Q: What does DFT (r2SCAN) give for V3Ni4P4 (#6)?
A: The 44 component of the elastic stiffness tensor in Voigt notation is 113 GPa, the 55 component of the elastic stiffness tensor in Voigt notation is 95.9 GPa, the 66 component of the elastic stiffness tensor in Voigt notation is 116 GPa, the 15 component of the elastic stiffness tensor in Voigt notation is 2.1 GPa, the 25 component of the elastic stiffness tensor in Voigt notation is -2.2 GPa and the 35 component of the elastic stiffness tensor in Voigt notation is 10.2 GPa.

Task: estimate the DFT (r2SCAN) result for Sr2CdUO6 (#14).
Answer: 46 component of the elastic stiffness tensor in Voigt notation -0.5 GPa

Q: What does DFT (r2SCAN) give for HP-potassium triborate?
A: The 46 component of the elastic stiffness tensor in Voigt notation is -46.4 GPa.

Task: estimate the DFT (r2SCAN) result for SrCa3Ni (#221).
Answer: 11 component of the elastic stiffness tensor in Voigt notation 40.0 GPa, 12 component of the elastic stiffness tensor in Voigt notation 16.1 GPa and 44 component of the elastic stiffness tensor in Voigt notation 15.2 GPa

Task: estimate the DFT (r2SCAN) result for Nb10C7 (#12).
Answer: 44 component of the elastic stiffness tensor in Voigt notation 141 GPa, 55 component of the elastic stiffness tensor in Voigt notation 150 GPa, 66 component of the elastic stiffness tensor in Voigt notation 146 GPa, 15 component of the elastic stiffness tensor in Voigt notation -10.1 GPa, 25 component of the elastic stiffness tensor in Voigt notation 36.3 GPa and 35 component of the elastic stiffness tensor in Voigt notation 16.4 GPa

Task: estimate the DFT (r2SCAN) result for NdNiAl4 (#63).
Answer: 11 component of the elastic stiffness tensor in Voigt notation 188 GPa, 12 component of the elastic stiffness tensor in Voigt notation 41.9 GPa, 13 component of the elastic stiffness tensor in Voigt notation 71.2 GPa, 22 component of the elastic stiffness tensor in Voigt notation 180 GPa, 23 component of the elastic stiffness tensor in Voigt notation 48.9 GPa and 33 component of the elastic stiffness tensor in Voigt notation 157 GPa

Q: What does DFT (r2SCAN) give for CaLa8Rh4 (#12)?
A: The 44 component of the elastic stiffness tensor in Voigt notation is 17.4 GPa, the 55 component of the elastic stiffness tensor in Voigt notation is 8.9 GPa, the 66 component of the elastic stiffness tensor in Voigt notation is 10.4 GPa, the 15 component of the elastic stiffness tensor in Voigt notation is 0.1 GPa, the 25 component of the elastic stiffness tensor in Voigt notation is 5.4 GPa and the 35 component of the elastic stiffness tensor in Voigt notation is 1.6 GPa.

Q: What does DFT (r2SCAN) give for ScZn2Si2 (C2/m)?
A: The 11 component of the elastic stiffness tensor in Voigt notation is 108 GPa, the 12 component of the elastic stiffness tensor in Voigt notation is 67.6 GPa, the 13 component of the elastic stiffness tensor in Voigt notation is 69.1 GPa, the 22 component of the elastic stiffness tensor in Voigt notation is 191 GPa, the 23 component of the elastic stiffness tensor in Voigt notation is 46.4 GPa and the 33 component of the elastic stiffness tensor in Voigt notation is 173 GPa.

Task: estimate the DFT (r2SCAN) result for WIr2Al8 (#71).
Answer: 44 component of the elastic stiffness tensor in Voigt notation 128 GPa, 55 component of the elastic stiffness tensor in Voigt notation 119 GPa and 66 component of the elastic stiffness tensor in Voigt notation 89.1 GPa

Q: What does r2SCAN+rVV10 give for Ba9Bi3N2 (#164)?
A: The 11 component of the elastic stiffness tensor in Voigt notation is 52.8 GPa, the 12 component of the elastic stiffness tensor in Voigt notation is 16.3 GPa, the 13 component of the elastic stiffness tensor in Voigt notation is 16.4 GPa, the 33 component of the elastic stiffness tensor in Voigt notation is 54.1 GPa, the 44 component of the elastic stiffness tensor in Voigt notation is 16.9 GPa and the 14 component of the elastic stiffness tensor in Voigt notation is -1.1 GPa.

Q: What does DFT (r2SCAN) give for NaAsS2 (#14)?
A: The 44 component of the elastic stiffness tensor in Voigt notation is 8.0 GPa, the 55 component of the elastic stiffness tensor in Voigt notation is 5.5 GPa, the 66 component of the elastic stiffness tensor in Voigt notation is 6.8 GPa, the 15 component of the elastic stiffness tensor in Voigt notation is -0.5 GPa, the 25 component of the elastic stiffness tensor in Voigt notation is -5.9 GPa and the 35 component of the elastic stiffness tensor in Voigt notation is -2.8 GPa.

Q: What does DFT (r2SCAN) give for SrRhPdGa2 (#119)?
A: The 11 component of the elastic stiffness tensor in Voigt notation is 132 GPa, the 12 component of the elastic stiffness tensor in Voigt notation is 64.5 GPa, the 13 component of the elastic stiffness tensor in Voigt notation is 55.4 GPa, the 33 component of the elastic stiffness tensor in Voigt notation is 97.1 GPa, the 44 component of the elastic stiffness tensor in Voigt notation is 46.5 GPa and the 66 component of the elastic stiffness tensor in Voigt notation is 58.7 GPa.